Calculated properties

According to transition-state theory on r2SCAN+rVV10 (no better than guessing on published processes), the initial uptake of bis(cyclopentadienyl)cobalt after the inhibitor bis(dimethylamino)dimethylsilane (100 Pa; a full layer wherever it stays) on bare Cu(111) versus methylated amorphous SiO2 (a model of SiOCH), with 2.8 Si-CH3 and 1.4 OH per nm² (precursor at 10 Pa) (remark: this method missed its lab check on sticking probabilities; first steps on ideal surfaces, not a film's selectivity; one patch of a glass that a learned potential made; the slab may have a lower form; this approach missed its lab check on selectivity; uptake on Cu(111) may be too high; uptake on SiOCH is rough) has an orders of magnitude by which uptake on Cu(111) is faster than on SiOCH at 150 °C of 15.5, an orders of magnitude by which uptake on Cu(111) is faster than on SiOCH at 250 °C of 12.3 and an orders of magnitude by which uptake on Cu(111) is faster than on SiOCH at 350 °C of 10.1.